[transition-state theory on optB88-vdW//r²SCAN+rVV10] bare ruthenium(0001), reaction HfCp2Me2 → Hf(C5H5)Me2* + C5H5* (HfCp2Me2 = bis(cyclopentadienyl)dimethylhafnium) at a full inhibitor layer of bis(dimethylamino)dimethylsilane (bound by SiMe2(NMe2)2 → SiC6H17N2* + ½ H2; 1.9 per nm²), less one molecule per cell,, 1.57 nm² periodic slab, gas held at 10 Pa (remark: not checked against measurements; a product has no bond to the surface, and might desorb; an unconfirmed saddle; the product can fall back, so it assumes a further step that takes 1 s; with estimated vibrations): lg(r_net / s⁻¹) per site, competing pathways excluded, T = 150 °C = -11.6, lg(r_net / s⁻¹) per site, competing pathways excluded, T = 250 °C = -11.6, lg(r_net / s⁻¹) per site, competing pathways excluded, T = 350 °C = -12.0